Simulation summary

compound & space group & case & theory & remark & result & expt. \\
\hline
TlGaTe2 & P4/mmm & - & DFT-PBEsol & - & electronic DOS in a window of about ±0.2 eV centered on the Fermi energy 0.579 states/eV per atom; average electron speed at the Fermi level 5.066 10⁵ m/s & - \\
ordered Hf0.25Ti0.75N & Cmmm & (001) plane strained biaxially by +2%, remaining dimensions unchanged & DFT-PBE & - & electronic DOS in a window of about ±0.2 eV centered on the Fermi energy 0.451 states/eV per atom & - \\
WMoC & I-4m2 & - & r2SCAN+rVV10 & - & electronic DOS in a window of about ±0.2 eV centered on the Fermi energy 0.377 states/eV per atom & - \\
AgCu2Sn & Pmm2 & uniaxially strained by -1.5% along [001] & DFT-PBEsol & doubtful & electronic DOS in a window of about ±0.2 eV centered on the Fermi energy 0.275 states/eV per atom & - \\
Pb5Sb & R32 & - & DFT-PBE & - & electronic DOS in a window of about ±0.2 eV centered on the Fermi energy 0.520 states/eV per atom & - \\
Fe2Ni & I4/mmm & I4/mmm symmetry prior to optimization & DFT-PBE & - & electronic DOS in a window of about ±0.2 eV centered on the Fermi energy 0.795 states/eV per atom; average electron speed at the Fermi level 3.585 10⁵ m/s; largest atomic spin magnetic moment 2.643 μB & - \\
AgCo & R-3m & - & DFT-PBE & - & electronic DOS in a window of about ±0.2 eV centered on the Fermi energy 1.038 states/eV per atom; average electron speed at the Fermi level 3.461 10⁵ m/s; spin polarization P close to the Fermi level -71.67 %; largest atomic spin magnetic moment 1.764 μB & - \\
ordered Sb2S1.5Te1.5 & Immm & at 8 GPa & SCAN & - & electronic DOS in a window of about ±0.2 eV centered on the Fermi energy 0.500 states/eV per atom & - \\
Mn2Te3 & R-3c & +0.8% isotropic strain within the (0001) plane & DFT-PBEsol & - & electronic DOS in a window of about ±0.2 eV centered on the Fermi energy 0.739 states/eV per atom; largest atomic spin magnetic moment 2.850 μB; ΔE vs. the undeformed cell 0.630 meV atom⁻¹; average in-plane normal stress (+ tensile, − compressive) 0.596 GPa & - \\
Cu3Ge & P-6m2 & - & PBEsol+D3 & - & electronic DOS in a window of about ±0.2 eV centered on the Fermi energy 0.312 states/eV per atom & - \\
FePd & R-3m & -3% biaxial strain in the (10-10) plane, other dimensions held & WC & - & electronic DOS in a window of about ±0.2 eV centered on the Fermi energy 0.862 states/eV per atom; average electron speed at the Fermi level 3.845 10⁵ m/s; spin polarization P close to the Fermi level -68.32 %; largest atomic spin magnetic moment 2.903 μB & unstrained FePd (CuAu type, P4/mmm): ordered moment = 2.9 μB (for Fe, ordered state) \\
Ba2ScRuO6 & Fm-3m & - & DFT-PBEsol & - & electronic DOS in a window of about ±0.2 eV centered on the Fermi energy 0.259 states/eV per atom; spin polarization P close to the Fermi level 26.05 % & - \\
PbCdSSe & Pmm2 & - & DFT-PBEsol & - & electronic DOS in a window of about ±0.2 eV centered on the Fermi energy 0.051 states/eV per atom & - \\
PtNi3GeSi3 & Pm & - & DFT-PBEsol & - & electronic DOS in a window of about ±0.2 eV centered on the Fermi energy 0.293 states/eV per atom & - \\
As2FeAlO6 & C2/m & - & DFT-PBEsol & - & electronic DOS in a window of about ±0.2 eV centered on the Fermi energy 0.302 states/eV per atom; spin polarization P close to the Fermi level -61.92 % & - \\
ThCu2Ge2 & I4/mmm & - & DFT-r2SCAN & - & electronic DOS in a window of about ±0.2 eV centered on the Fermi energy 0.314 states/eV per atom & - \\
NbN & Fm-3m & at 2.5 GPa & DFT-r2SCAN & doubtful & electronic DOS in a window of about ±0.2 eV centered on the Fermi energy 0.454 states/eV per atom & - \\
Li4Mg2PbSn & R-3m & -1.5% uniaxial strain along [0001] & DFT-PBEsol & - & electronic DOS in a window of about ±0.2 eV centered on the Fermi energy 0.226 states/eV per atom & - \\
Ba2RuNbO6 & P4/mmm & +3% isotropic strain within the (110) plane & DFT-PBEsol & - & electronic DOS in a window of about ±0.2 eV centered on the Fermi energy 0.317 states/eV per atom; spin polarization P close to the Fermi level -16.89 %; largest atomic spin magnetic moment 0.613 μB; ΔE vs. the undeformed cell 23.05 meV atom⁻¹; average in-plane normal stress (+ tensile, − compressive) 9.057 GPa & - \\
rock-salt SiC & Fm-3m & - & DFT-PBEsol & - & electronic DOS in a window of about ±0.2 eV centered on the Fermi energy 0.139 states/eV per atom; total-energy difference E − E_P3m1 656.8 meV atom⁻¹ & - \\
Ru2FeNi & C2/m & +2.4% biaxial strain in the (001) plane, other dimensions held & PW91 & - & electronic DOS in a window of about ±0.2 eV centered on the Fermi energy 1.197 states/eV per atom; average electron speed at the Fermi level 3.449 10⁵ m/s; spin polarization P close to the Fermi level -3.24 %; largest atomic spin magnetic moment 2.558 μB & - \\
SbVSe4 & P-6m2 & uniaxially strained by +1% along [11-20] & PBE+D3(BJ) & - & electronic DOS in a window of about ±0.2 eV centered on the Fermi energy 0.436 states/eV per atom; spin polarization P close to the Fermi level -21.44 %; largest atomic spin magnetic moment 0.972 μB; ΔE vs. the undeformed cell 0.716 meV atom⁻¹; uniaxial stress (tension positive) 0.897 GPa & - \\
NaTl-type LiZn & Fd-3m & - & DFT-PBEsol & - & electronic DOS in a window of about ±0.2 eV centered on the Fermi energy 0.304 states/eV per atom; average electron speed at the Fermi level 10.15 10⁵ m/s; G_VRH 30.32 GPa; isotropic Young's modulus in the Voigt–Reuss–Hill (VRH) scheme 75.32 GPa; elastic tensor component C11 66.25 GPa; elastic tensor component C12 39.85 GPa & - \\
PbGeCTe & R3m & - & rev-vdW-DF2 & - & electronic DOS in a window of about ±0.2 eV centered on the Fermi energy 0.245 states/eV per atom & - \\